Calculations on an O atom (bonded to 1 Ga and 2 Zn at 1.81 to 1.92 Å) in gallium zinc oxide (amorphous, 1 Ga per 2 Zn) (pristine, quenched model 6) with HSE06 on r2SCAN geometries (remark: such values missed their lab check; a learned potential made the glass) yield a quadrupole coupling C_Q of ¹⁷O of 5.83 MHz. With optB88-vdW on rev-vdW-DF2 geometries, we obtain for an ordered monolayer of the phosphonic acid C4H11O3P (R-PO(OH)2 → RPO3H* + ½ H2, R = butyl) on bare (001) face of tetragonal W$_2$N adopting the β-Mo$_2$N structure (3.64 molecules/nm², 2 per cell) (remark: not checked against measurements; noisy by about 0.05 eV) a work function of the uncoated surface of 4.23 eV. Calculations on the reaction SiH3N(CH3)2* → SiH2N(CH3)2* + H* on Si-terminated PtSi(011) (axes b < a < c) precovered with 3.8 CH3 per nm² (1.58 nm² cell) with rev-vdW-DF2 (remark: this method missed its lab check on clean surfaces' barriers) yield an activation barrier from the adsorbed reactant of 0.40 eV and an energy of the transition state less that on the clean surface, both relative to the gas of 0.41 eV. With r2SCAN, we obtain for In at the coincidence interface of Mo(110) with TiN(001) (one solute atom per 0.84 nm², matched at 12:10 surface cells, rotated by 26.2°, TiN strained by -1.9% and -4.1%) (remark: not checked against measurements; an idealized interface, with no sites tried inside the TiN; the fracture surfaces are metastable) a free-surface segregation energy from a substitutional site in bulk Mo (negative if bound) (solute on the TiN fracture surface) of 0.00 eV. With PBEsol on HSE06 geometries, we obtain for Be on Si's site next to interstitial F in 4H-SiC [P63mc] (4H polytype, charge 0, spin 1/2, on the hexagonal site of Si, about Cs symmetry, nucleus: Si with 4 C at 1.85 to 1.91 Å, 1.85 Å from the atom with the most spin, mean of 2 alike) a net spin on the atom (in its Voronoi cell) of 0.007 electrons. With r2SCAN+rVV10, we obtain for initially bare Si-Co-Si-trilayer-terminated CoSi$_2$(111) after adsorption of 8.2 Cl per nm² (periodic surface cell, 1.10 nm² in area) (remark: from a provisional projection) a mean Cl-Si ICOHP (added Cl bonded to 1 Si) of -7.25 eV and a mean Cl-Si bond order ICOBI (added Cl bonded to 1 Si) of 0.88. Calculations on the reaction O-H* + ZnEt2 → O-ZnEt* + C2H6 (first ligand exchange) on amorphous Al$_2$O$_3$ with a surface OH concentration of 7.2 per nm² (slab model with a 1.11 nm² lateral cell) with r2SCAN+rVV10 (remark: one patch of a glass that a learned potential made) yield a length of the new Zn-O bond in the product of 1.95 Å. With r2SCAN+rVV10, we obtain for a bilayer of PtSSe (Se-Pt-S from the bottom) on H-MoTe2 in AbA CbA stacking (stacking notation starts at the bottom, capitals mark anions, common in-plane lattice imposed on the layers) (remark: not checked against measurements) a calculated band gap of 1.1 eV. With transition-state theory with Eckart tunneling on PBE0-D3(BJ)//ωB97X-D3(BJ), we obtain for the gas-phase silylation Ni(acac)2 + SiH2Cl2 → Ni(SiHCl2)(acac) + Hacac (Hacac: acetylacetone (enol), acac: acetylacetonate) (remark: not checked against measurements; a ground state's spin is unsure; needs a change of spin, so may be far slower) a log10 of the rate constant in cm³ molecule⁻¹ s⁻¹ (100 °C, triplet path, high-pressure limit) of -30.9, a log10 of the rate constant in cm³ molecule⁻¹ s⁻¹ (200 °C, triplet path, high-pressure limit) of -27.6, a log10 of the rate constant in cm³ molecule⁻¹ s⁻¹ (300 °C, triplet path, high-pressure limit) of -25.5 and a log10 of the rate constant in cm³ molecule⁻¹ s⁻¹ (400 °C, triplet path, high-pressure limit) of -23.9. Calculations on the etch step (*Si)2SiBr2 → the surface without it + SiBr2(g) (SiBr2 leaving; once the site has reacted with 1 HBr) on H-Si(111) surface with each top Si atom singly terminated (simulation box with 1.15 nm² in-plane area) with transition-state theory on RPBE//r2SCAN+rVV10 (remark: r2SCAN+rVV10 missed its lab check on barriers; the saddle may be that of another motion) yield a log10 of the rate constant of crossing the barrier in s⁻¹ (25 °C) of -14.7, a log10 of the rate constant of crossing the barrier in s⁻¹ (250 °C) of -2.1 and a log10 of the rate constant of crossing the barrier in s⁻¹ (600 °C) of 4.7. With ωB97M-V//ωB97X-D3(BJ), we obtain for gaseous IrCp(CO)(NCMe) (name: (acetonitrile)(carbonyl)(cyclopentadienyl)iridium) (remark: not checked against measurements; the ion may have a lower form) an adiabatic electron affinity of 0.49 eV. Calculations on gaseous TiH2 (name: titanium dihydride) with G0W0@ωB97X-D3(BJ)//ωB97X-D3(BJ) (remark: not checked against measurements) yield a binding energy of occupied level 1 (counted from the highest, with levels of like energy grouped) of 7.7 eV, a binding energy of occupied level 2 (counted from the highest, with levels of like energy grouped) of 8.7 eV, a binding energy of occupied level 3 (counted from the highest, with levels of like energy grouped) of 9.6 eV, a binding energy of occupied level 4 (counted from the highest, with levels of like energy grouped) of 9.6 eV, a binding energy of occupied level 5 (counted from the highest, with levels of like energy grouped) of 10.6 eV and a binding energy of occupied level 6 (counted from the highest, with levels of like energy grouped) of 10.8 eV.